Computed values

[r2SCAN+rVV10] Sn(NMe2)4 adsorbed on bare Ru(0001), coverage 0.99 per nm², intact (remark: partly dissociated, with a bond stretched by over 18%; at best metastable, as a reacted form is lower in r2SCAN+rVV10): shortest bond from adsorbate Sn to surface Ru = 2.78 Å, shortest bond from adsorbate N to surface Ru = 2.13 Å, largest change in Sn-N bond length on adsorption = 0.445 Å, largest change in C-H bond length on adsorption = 0.029 Å